Computed values

the gas-phase ion-pair formation e⁻ + SnHI2 → SnI2⁺ (rearranged) + H⁻ + e⁻; CCSD(T)//ωB97X-D3(BJ) (remark: not checked against measurements); thermochemical threshold energy at 0 K 9.22 eV
MnCl⁻ + Cl dissociation channel of electron attachment to an isolated MnCl₂ molecule; ωB97M-V//ωB97X-D3(BJ) (remark: not checked against measurements); thermochemical threshold energy at 0 K 3.06 eV
gas-phase dissociative electron attachment e⁻ + Sn(acac)2 → Sn(acac)⁻ + acac, acac: acetylacetonato; ωB97M-V//ωB97X-D3(BJ) (remark: not checked against measurements; a ground state's spin is unsure); thermochemical threshold energy at 0 K 3.22 eV
the gas-phase dissociative ionization e⁻ + Si2H5Cl → SiH3SiHCl⁺ + H + 2 e⁻, parent molecule: chlorodisilane; PBE0-D3(BJ)//ωB97X-D3(BJ) (remark: not checked against measurements); thermochemical threshold energy at 0 K 11.03 eV
gas-phase ion-pair formation e⁻ + TaMe3 → TaMe2⁺ + CH3⁻ + e⁻; r²SCAN-D4//ωB97X-D3(BJ) (remark: not checked against measurements; a ground state's spin is unsure); thermochemical threshold energy at 0 K 9.62 eV
gas-phase EI fragmentation pathway FeBr(CO)₃ + e⁻ → [FeBr(CO)₂]⁺ + CO + 2e⁻; PBE0-D3(BJ)//ωB97X-D3(BJ) (remark: not checked against measurements; a ground state's spin is unsure); thermochemical threshold energy at 0 K 8.67 eV
gas-phase dissociative ionization e⁻ + InCl2(NEt2) → InCl2⁺ + NEt2 + 2 e⁻; ωB97M-V//ωB97X-D3(BJ) (remark: not checked against measurements); thermochemical threshold energy at 0 K 10.47 eV
the gas-phase ion-pair formation e⁻ + Zr(NMe2)(OH) → Zr(OH)⁺ + NMe2⁻ + e⁻; PBE0-D3(BJ)//ωB97X-D3(BJ) (remark: not checked against measurements; a ground state's spin is unsure); thermochemical threshold energy at 0 K 9.40 eV
formation of the C₂H₄⁺/Ni(CO)₃⁻ ion pair in electron collisions with free Ni(C₂H₄)(CO)₃ molecules; PBE0-D3(BJ)//ωB97X-D3(BJ) (remark: not checked against measurements); thermochemical threshold energy at 0 K 9.70 eV
electron-attachment-induced cleavage of vapor-phase InOCl into neutral InO and the atomic chlorine anion; B2GP-PLYP-D3(BJ)//ωB97X-D3(BJ) (remark: not checked against measurements); thermochemical threshold energy at 0 K -0.22 eV
gas-phase dissociative electron attachment e⁻ + GaF3(NHMe2) → GaF3⁻ + HNMe2; ωB97M-V//ωB97X-D3(BJ) (remark: not checked against measurements); thermochemical threshold energy at 0 K -0.03 eV
ReCl₂⁺ + Cl + 2e⁻ channel in electron ionization of gaseous ReCl₃; PBE0-D3(BJ)//ωB97X-D3(BJ) (remark: not checked against measurements); thermochemical threshold energy at 0 K 12.15 eV
Sn(OH)₂⁻ + O dissociation channel of electron attachment to an isolated SnO(OH)₂ molecule; ωB97M-V//ωB97X-D3(BJ) (remark: not checked against measurements); thermochemical threshold energy at 0 K 1.78 eV
the gas-phase dissociative electron attachment e⁻ + SnHMe2 → SnHMe + CH3⁻; CCSD(T)//ωB97X-D3(BJ) (remark: not checked against measurements); thermochemical threshold energy at 0 K 1.63 eV
gas-phase dissociative electron attachment e⁻ + TiEtCl3 → TiEtCl2⁻ (rearranged) + Cl; B2GP-PLYP-D3(BJ)//ωB97X-D3(BJ) (remark: not checked against measurements); thermochemical threshold energy at 0 K 3.01 eV
electron ionization of gaseous Si(CF₃)Cl with neutral loss of SiCl to leave CF₃⁺ and 2 free electrons; CCSD(T)//ωB97X-D3(BJ) (remark: not checked against measurements); thermochemical threshold energy at 0 K 11.98 eV
TiO⁺ + Br + 2e⁻ channel in electron ionization of gaseous TiOBr; B2GP-PLYP-D3(BJ)//ωB97X-D3(BJ) (remark: not checked against measurements); thermochemical threshold energy at 0 K 10.81 eV
gas-phase DEA pathway of TaO₂(OH) with TaO₂⁻ as the ionic fragment and OH as the neutral fragment; PBE0-D3(BJ)//ωB97X-D3(BJ) (remark: not checked against measurements); thermochemical threshold energy at 0 K 2.74 eV
gas-phase EI fragmentation NiPr + e⁻ → [CH₃CHN]⁺ (rearrangement ion) + CH₃ + 2e⁻, parent molecule: isopropylnitrene; ωB97M-V//ωB97X-D3(BJ) (remark: not checked against measurements); thermochemical threshold energy at 0 K 7.28 eV
appearance of H⁺ from gaseous CHFBr₂ under electron impact (co-products: CFBr₂ + 2 e⁻); CCSD(T)//ωB97X-D3(BJ); thermochemical threshold energy at 0 K 17.72 eV
gas-phase dissociative ionization e⁻ + Sn(SiMe3)Cl3 → SnCl3⁺ + SiMe3 + 2 e⁻; ωB97M-V//ωB97X-D3(BJ) (remark: not checked against measurements); thermochemical threshold energy at 0 K 11.86 eV
gas-phase dissociative electron attachment e⁻ + Ti(vinyl)Cl3 → Ti(vinyl)Cl2 + Cl⁻; B2GP-PLYP-D3(BJ)//ωB97X-D3(BJ) (remark: not checked against measurements); thermochemical threshold energy at 0 K 0.66 eV
polar dissociation of N₂F₂(g) to NF⁺ + NF⁻ by electron collision, parent molecule: difluorodiazene; r²SCAN-D4//ωB97X-D3(BJ) (remark: not checked against measurements); thermochemical threshold energy at 0 K 16.04 eV
the gas-phase dissociative electron attachment e⁻ + TiO(OH) → Ti(OH) + O⁻; r²SCAN-D4//ωB97X-D3(BJ) (remark: not checked against measurements; a ground state's spin is unsure); thermochemical threshold energy at 0 K 5.56 eV
ReF₄⁺ + O + 2e⁻ channel in electron ionization of gaseous ReOF₄; PBE0-D3(BJ)//ωB97X-D3(BJ) (remark: not checked against measurements); thermochemical threshold energy at 0 K 15.85 eV
gas-phase dissociative ionization e⁻ + IrCp(CO)(SMe2) → IrCp(CO)⁺ + Me2S + 2 e⁻; ωB97M-V//ωB97X-D3(BJ) (remark: not checked against measurements); thermochemical threshold energy at 0 K 8.98 eV
electron ionization of gaseous Rh(CO)(PF₃) with neutral loss of Rh(CO) to leave PF₃⁺ and 2 free electrons; CCSD(T)//ωB97X-D3(BJ) (remark: not checked against measurements; some of this molecule's thresholds have a large triples correction); thermochemical threshold energy at 0 K 12.91 eV
gas-phase dissociative ionization e⁻ + GaMe(iBu) → Ga(iBu) + CH3⁺ + 2 e⁻; ωB97M-V//ωB97X-D3(BJ) (remark: not checked against measurements); thermochemical threshold energy at 0 K 11.19 eV
the gas-phase dissociative ionization e⁻ + HfCl2(OMe)2 → HfCl2(OMe)⁺ + OCH3 + 2 e⁻; ωB97M-V//ωB97X-D3(BJ) (remark: not checked against measurements); thermochemical threshold energy at 0 K 12.35 eV
appearance of F⁺ from gaseous SnFI₃ under electron impact (co-products: SnI₃ + 2 e⁻); PBE0-D3(BJ)//ωB97X-D3(BJ) (remark: not checked against measurements); thermochemical threshold energy at 0 K 21.70 eV
the gas-phase dissociative electron attachment e⁻ + LiCp → Li⁻ + Cp; PBE0-D3(BJ)//ωB97X-D3(BJ) (remark: not checked against measurements); thermochemical threshold energy at 0 K 3.03 eV
gas-phase DEA pathway of MoO₂(NH₂)₂ with MoO₂(NH₂)⁻ as the ionic fragment and NH₂ as the neutral fragment; r²SCAN-D4//ωB97X-D3(BJ) (remark: not checked against measurements); thermochemical threshold energy at 0 K 2.36 eV